DFT results

PBE predicts that Pt12Pd2Au (C2/m) has an average distance between Pd and its 12 nearest neighbours of 2.813 Å and an average distance between Au and its 12 nearest neighbours of 2.817 Å.
PBEsol gives FeCoPdNi (Pm) an average distance between Pd and its 12 nearest neighbours of 2.608 Å.